Simulation summary

orthorhombic NiPtMo2 [Pmmm]; PBEsol+DMFT; largest lasting moment of a d shell in the paramagnet 0.149 μB; largest instantaneous moment of a d shell 1.764 μB; mass enhancement of the quasiparticles 1.277
monoclinic MnRuTe4 [P2/m]; PBEsol+DMFT; largest lasting moment of a d shell in the paramagnet 3.323 μB; largest instantaneous moment of a d shell 3.516 μB
hexagonal Ni3Ti3GeSi2 [P-62m]; PBEsol+DMFT; largest lasting moment of a d shell in the paramagnet 0.116 μB; largest instantaneous moment of a d shell 1.625 μB; mass enhancement of the quasiparticles 1.239
γ-titanium aluminide; PBEsol+DMFT; largest lasting moment of a d shell in the paramagnet 0.302 μB; largest instantaneous moment of a d shell 1.660 μB; mass enhancement of the quasiparticles 1.307
rhombohedral Ni4CaO8 [R-3m]; PBEsol+DMFT; largest lasting moment of a d shell in the paramagnet 1.771 μB; largest instantaneous moment of a d shell 1.838 μB
CaTiO3 [R-3], on the lattice of CaZrO3; PBEsol+DMFT; largest lasting moment of a d shell in the paramagnet 0.000 μB; largest instantaneous moment of a d shell 1.163 μB
WRu2Si [P4/mmm]; PBEsol+DMFT; largest lasting moment of a d shell in the paramagnet 0.055 μB; largest instantaneous moment of a d shell 1.452 μB; mass enhancement of the quasiparticles 1.074
monoclinic Mn2CaAs2 [P2_1/m]; PBEsol+DMFT; largest lasting moment of a d shell in the paramagnet 2.525 μB; largest instantaneous moment of a d shell 2.998 μB
orthorhombic Nb2ZrC [Cmmm]; PBEsol+DMFT; largest lasting moment of a d shell in the paramagnet 0.088 μB; largest instantaneous moment of a d shell 1.701 μB; mass enhancement of the quasiparticles 1.050
LuScTi4Co6 [I4/mmm]; PBEsol+DMFT; largest lasting moment of a d shell in the paramagnet 0.413 μB; largest instantaneous moment of a d shell 1.616 μB; mass enhancement of the quasiparticles 1.608
rhombohedral Ga3NiHf2 [R-3m]; PBEsol+DMFT; largest lasting moment of a d shell in the paramagnet 0.096 μB; largest instantaneous moment of a d shell 1.027 μB; mass enhancement of the quasiparticles 1.096
orthorhombic Ru2Zn3Y [Cmmm], in the unit cell of YZn3Co2; PBEsol+DMFT; largest lasting moment of a d shell in the paramagnet 0.095 μB; largest instantaneous moment of a d shell 1.435 μB; mass enhancement of the quasiparticles 1.110